Simulation summary

PBEsol on HSE06 geometries predicts that interstitial O (charge 0; 4.1 Å into the amorphous Al2O3 from the interface; nearest its centre are O at 0.0 Å, O at 1.4 Å and Al at 1.8 Å) in a stack of o-phase Hf0.5Zr0.5O2(100) on an amorphous Al2O3 layer (remark: atoms' shifts narrowly missed their lab check; one small model of the interface; the alloy is an ordered stand-in; a lower structure may be missing) has a defect-induced initial-state O 1s core-level shift for one atom 1.4 Å from the defect center of 2.38 eV, a defect-induced initial-state Al 2p core-level shift for one atom 1.8 Å from the defect center of 0.28 eV, a defect-induced initial-state O 1s core-level shift for one atom 2.5 Å from the defect center of -0.16 eV, a defect-induced initial-state Al 2p core-level shift for one atom 2.5 Å from the defect center of 0.13 eV, a defect-induced initial-state Al 2p core-level shift for one atom 2.6 Å from the defect center of -0.03 eV and a defect-induced initial-state O 1s core-level shift for one atom 2.6 Å from the defect center of -0.11 eV.
PBEsol on HSE06 geometries gives W on Hf's site next to a vacancy of O in monoclinic HfO2 (space group P21/c) (charge +1, spin 1/2, on the O site with 4 Hf at a mean 2.20 Å, about C1 symmetry, nucleus: Hf with 7 O at 2.03 to 2.25 Å, 3.34 Å from the atom with the most spin) (remark: hardly checked against measurements for such a metal; the isotropic part lacks core polarization) an A_iso(¹⁷⁷Hf) of 10.8 MHz and a dipolar ¹⁷⁷Hf hyperfine coupling constant T (A∥ = a_iso + 2T) of 0.50 MHz.
HSE06 ΔSCF gives a Ga atom (bonded to 2 O at 1.83 to 1.85 Å and 2 N at 1.87 to 1.99 Å; bonded to the added N; 1.0 Å into the amorphous InGa3Zn2O8 from the interface) at an O vacancy with 2 N in place of 2 O beside it (charge 0; 0.2 Å into the amorphous InGa3Zn2O8 from the interface) in a stack of HfO2 on InGa3Zn2O8 (both amorphous) (remark: atoms' shifts narrowly missed their lab check; one small model of the interface; includes a wider rearrangement of the stack; atoms move off their sites) a ΔBE(Ga 2p) vs. the interior mean of defect-free amorphous InGa3Zn2O8 of -1.19 eV.
r2SCAN+rVV10 predicts that AlN(0001) with 4.0 × 10¹⁴ HCl/cm² adsorbed on an initial termination of 75% Al–NH2 and 25% Al–NH3 (simulation cell with a 1.00 nm² cross-section parallel to the surface) (remark: the polar slab has an unscreened field) has an energy of the highest occupied electronic state in the slab's upper half, with the vacuum level at zero of -5.53 eV and a CBM of the slab's upper half vs. vacuum of -1.33 eV.
r2SCAN predicts that C on Al's site next to Ca on Al's site in α-Al2O3 (space group R-3c) (charge 0) has a net atomic charge from Bader analysis for one Al atom 3.8 Å from the center of the defect of 2.52 e.
HSE06 gives B on Ga's site next to Mg on Ga's site in wurtzite GaN (space group P63mc) (charge 0, spin 1/2, about C1 symmetry, nucleus: Ga with 4 N at 1.88 to 1.95 Å, 1.94 Å from the atom with the most spin) (remark: the isotropic part lacks core polarization) a ⁶⁹Ga principal hyperfine coupling constant (smallest in magnitude) of -92.6 MHz, a middle principal value of A(⁶⁹Ga) by magnitude of -94.4 MHz and a largest-magnitude principal value of the ⁶⁹Ga hyperfine tensor of -95.3 MHz.
PBEsol predicts that a single Au adatom on 1.5% biaxially tensile-strained Ir(111) (remark: not checked against measurements) has a minimum activation energy for surface diffusion by hopping of 0.185 eV.
RPBE on rescaled r2SCAN geometries predicts that interstitial O in Mo2C (space group Pbcn) (under 1 bar each of H2O and H2, if no compound forms) (remark: not checked against measurements; the lowest interstitial has a host atom off its site, which may take a high barrier to reach; in the undisturbed crystal it would dissolve less, bind to vacancies more strongly and perhaps move faster) has a base-10 logarithm of the solid solubility of oxygen at 100 °C in atoms per matrix atom of -34.3, a base-10 logarithm of the solid solubility of oxygen at 400 °C in atoms per matrix atom of -20.1 and a base-10 logarithm of the solid solubility of oxygen at 800 °C in atoms per matrix atom of -13.4.
CCSD(T)//ωB97X-D3(BJ) gives the protonolysis reaction Ta(OH)2I3(g) + H2O(g) → Ta(OH)3I2(g) + HI(g) (remark: the same calculation in ωB97M-V missed its lab check on activation energies; its basis overbinds saddles with such heavy atoms, so the barrier is probably too low) a TS enthalpy at 298 K relative to separated reactants (singlet pathway, step 1 of 2) of -8.1 kJ mol⁻¹.
r2SCAN gives a Ge substitutional on N (Ge_N) in diniobium nitride (space group P-31m) (lowest of the nonequivalent sites, elemental-reference or zero-vacancy-energy bounds for the rich limits, equilibrium with other compounds disregarded) (remark: not checked against measurements) a dissolution energy of Ge from bulk Ge (Nb-rich) of 2.28 eV and a dissolution energy of Ge from bulk Ge (N-rich) of 5.43 eV.
HSE06 ΔSCF gives a Hf atom (bonded to 7 O at 1.95 to 2.48 Å; 2.5 Å from the defect's centre; 4.7 Å into the amorphous HfO2 from the SiO2/HfO2 interface nearest the channel's upper face) at an O vacancy (charge +2; 4.5 Å into the amorphous HfO2 from the SiO2/HfO2 interface nearest the channel's upper face) in a stack of HfO2/SiO2/Si(001) (remark: atoms' shifts narrowly missed their lab check; one small model of the interface; includes a wider rearrangement of the stack; without the defect, a final state kept from drawing electrons into an empty level; a final state kept from drawing electrons into an empty level; the frozen core made Hf's shifts 21% too large in test molecules) a Hf 4f core-level shift relative to the same atom in the defect-free structure of -0.25 eV.
r2SCAN predicts that an O atom (bonded to 1 In, 1 Ga and 1 Zn; 2.64 Å from the defect) at an O vacancy holding two H (charge 0; as two H on metals; the missing O was bonded to 2 Ga and 1 Zn; nearest metals Ga at 1.7 Å, Zn at 2.6 Å, Ga at 2.6 Å, Ga at 3.1 Å and Ga at 3.1 Å) in amorphous mixed oxide of indium, gallium and zinc in the atomic proportions 1:2:1 (remark: such values missed their lab check; a learned potential made the glass; includes a lasting rearrangement of the glass) has a ¹⁷O NMR quadrupolar coupling parameter C_Q of 5.39 MHz and an EFG asymmetry parameter η of 0.33.